First-principles data

GGA-PBEsol gives Ba2YZrO6 (space group C2/m) a lattice parameter a of 10.42 Å, a cell length b of 6.012 Å, a lattice constant c of 6.069 Å, a calculated density of 5.897 g cm⁻³, a ⟨d_NN⟩ of 2.218 Å and a β angle of the conventional unit cell of 125.3 °.